Within DFT (r2SCAN), HgCu₂GeS₂Te₂ (space group Fmm2) is found to have a volume of 24.2 Å³/atom.
Within DFT-PBEsol, Os₆Ti₂TaMg₃ (space group Cmmm) is found to have a volume of 14.9 Å³/atom.
Within Stillinger-Weber (force field), Zn₄HgSe₃STe (space group Pm) is found to have a volume of 24.1 Å³/atom.
Within MS-PBEl, SnCdAs₂ (space group Fdd2) is found to have a volume of 28.9 Å³/atom.